When the self-trapped-hole peroxide state (q = +2) in amorphous InGaZnO4 quenched at 270 K/ps (residing within a few Å of oxygen at the upper edge of the valence band, initially bound to zinc at 1.94, 1.99 and 2.00 Å and to indium at 2.22 Å) is calculated with HISS (remark: a learned potential made the glass; not checked against measurements, and a related check on crystals missed; one site in one model), the transition level below conduction band (+2/0) is 2.27 eV and the transition level above valence band (+2/0) is 1.24 eV.
We ran HSE06 on N on O's site in amorphous Ga-Zn oxide (Ga:Zn = 1:5) (at an O site originally bonded to Ga at 1.81 Å, Zn at 1.86 Å, Zn at 1.92 Å) (remark: a learned potential made the glass; not checked against measurements, and a related check on crystals missed; a single hole may be bound too weakly; one site in one model; includes a lasting rearrangement of the glass) and found that its transition level below conduction band (+1/0) is 0.41 eV and its transition level above valence band (+1/0) is 2.13 eV.
We ran r²SCAN on interstitial O in amorphous In-Ga-Zn oxide (In:Ga:Zn = 2:3:1) (at a site where it rests at charge 0 as a peroxide ion, with O bonded to Ga at 2.11 Å, In at 2.20 Å, In at 2.54 Å, and O bonded to Ga at 2.16 Å, In at 2.17 Å, In at 2.48 Å) (remark: a learned potential made the glass; not checked against measurements, and a related check on crystals missed; the RPA puts such levels lower in energy; one site in one model; includes a lasting rearrangement of the glass) and found that its transition level below conduction band (0/-2) is 1.03 eV.
When N on O's site in amorphous In2O3 (at an O site originally bonded to In at 2.12 Å, In at 2.12 Å, In at 2.18 Å, In at 2.25 Å) is calculated with HISS (remark: a learned potential made the glass; not checked against measurements, and a related check on crystals missed; a single hole may be bound too weakly; one site in one model), the transition level below conduction band (+1/0) is 0.80 eV, the transition level below conduction band (0/-1) is 1.37 eV, the transition level above valence band (+1/0) is 2.20 eV and the transition level above valence band (0/-1) is 1.64 eV.
When substitutional F on the O site in amorphous In-Zn-O (In:Zn = 2:1) (averaged over sites) is calculated with HSE06 (remark: a learned potential made the glass; not checked against measurements; only 8 of 16 sites gave a value; some sites trap no further electrons; some of its traps are shallow in r2SCAN, and may ionise in a larger cell), the transition level below conduction band (+1/-1) is -1.10 eV.
When a-Ga2O3 with interstitial H (180-atom model no. 1) is calculated with HSE06 (remark: a learned potential made the glass; not checked against measurements; the RPA puts such levels lower in energy), the transition level below conduction band (+1/-1, between each charge's most stable site, counting only the hydride at -1) is -0.26 eV and the transition level below conduction band (+1/-1, between each charge's most stable site) is -0.12 eV.
We ran HISS on interstitial H in amorphous In-Ga-Zn oxide (In:Ga:Zn = 2:1:2) (161-atom sample no. 3) (remark: a learned potential made the glass; not checked against measurements) and found that its transition level below conduction band (+1/-1, between each charge's most stable site, counting only the hydride at -1) is -0.69 eV and its transition level below conduction band (+1/-1, between each charge's most stable site) is -0.47 eV.
When O-vacancy defect in a-In-Ga-Zn-O of metal composition In:Ga:Zn = 3:2:1 (atomic) (174-atom model no. 8) is calculated with r²SCAN (remark: a learned potential made the glass; not checked against measurements; the RPA puts such levels lower in energy), the transition level below conduction band (+2/0, between each charge's most stable site) is -0.14 eV.